{"compound": "Al7BN8", "space_group": "Cm", "system": "Zn_i, ordered phase of the alloy", "method": "DD-RSH-CAM", "remark": "the guest may have taken a host atom's site; this charge state isn't settled", "distance from the Zn atom to its nearest neighbour, N (charge 0) [Å]": 1.96}